Calculated properties

Within ωB97X-D3(BJ), gaseous ZnH⁺ (singlet, cation of: zinc monohydride) is found to have a Hirshfeld charge on the Zn atom of 0.97 e and a Hirshfeld charge on the H atom of 0.03 e.
atomic I adsorbed on Ni/Si-terminated NiSi(111) precovered with 1.9 (Cp) per nm² (1.54 nm² cell) was studied in optB88-vdW//rev-vdW-DF2 (remark: the same calculation in rev-vdW-DF2 missed its lab check on clean surfaces; the clean surface's cell may differ in width), where its change in adsorption energy from the clean surface (positive if weaker) equals -0.17 eV.
Within r²SCAN with HSE06 band edges + a polaron self-interaction correction, La on Sc's site in cubic Sc2O3 in Ia-3 (on the 8a site with 6 O neighbours at a mean 2.12 Å) (remark: such peaks were too low in GaN) is found to have an emission peak if radiative (electron capture at charge +1) of 3.80 eV.
Within PBE0-D3(BJ)/SMD//B3LYP-D4 with no outer waters, the ligand exchange [Cu(H2O)6]²⁺ + C3H2O4²⁻ ⇄ [Cu(C3H2O4)(H2O)3]⁰ + 3 H2O in aqueous medium (ligand, in any protonation state: malonate) (remark: the same calculation in ωB97M-V/SMD missed its lab check; the method's mean absolute error on like measurements is 8.8 log units) is found to have a log10 of the binding constant at 25 °C of 19.8.
the elementary step SiH4(ads) + Cl(ads) → SiH3(ads) + HCl(ads) on the Si-terminated (110) surface of Mo3Si was studied in RPBE//rev-vdW-DF2 (remark: not checked against measurements), where its reaction energy (each species adsorbed separately) equals 0.95 eV.
The point defect Zn_{W} in 2H-Se2W was studied in HSE06, where its highest stable charge equals 0.00 e and its lowest stable charge equals -2 e.
Within rev-vdW-DF2//r²SCAN+rVV10, the reaction H* + H* → H2(g) (recombinative desorption) at the two atoms of one dimer (Si-H and Sn-H) on otherwise unpassivated Si(001)-(2×1) (in-plane supercell area 2.36 nm²) (remark: not checked against measurements; the surface rearranged as it relaxed) is found to have a reaction energy (to the separated products) of 0.96 eV, a reaction energy (to the adsorbed products, before desorption) of 0.88 eV and a desorption energy of the gaseous product of 0.08 eV.
a vacuum-separated HfO2 (-111) slab containing 5 cation layers and constructed from the monoclinic structure (space group P21/c) (44 Å² surface cell, 2 O swapped for NH on each of the top and bottom faces) was studied in PBEsol on r²SCAN+rVV10 geometries (remark: not checked against measurements; sensitive to the arrangement of H), where its magnitude of the difference between its faces' vacuum levels equals 0.00 eV.